crystal & symmetry & method & volume [Å³ per atom] \\
\hline
HfN4Ta2Zr & Pmm2, orthorhombic & MACE-MPA-0 (machine-learned potential) & 11 \\
HfNbMn2 & P4/mmm & vdW-DF & 16 \\